As vacancy with extra N near the As-terminated In0.5Ga0.5As(001)/Al2O3 interface, 1.1 Å into the In0.5Ga0.5As from interface 1, the upper As-terminated (001) face of In0.5Ga0.5As against Al2O3 by HISS (remark: one site in one model; not checked against measurements) => N binding energy at fixed charge state q = 0 (free-atom reference, positive = bound) 5.59 eV, Eb vs. free N atom (EF = EV of In0.5Ga0.5As, positive when bound) 3.66 eV, nitrogen binding energy referenced to the isolated atom (Fermi energy at the center of the In0.5Ga0.5As bandgap, positive if favorable) 4.86 eV, Eb vs. free N atom (EF = Ec of In0.5Ga0.5As, > 0 if bound) 5.28 eV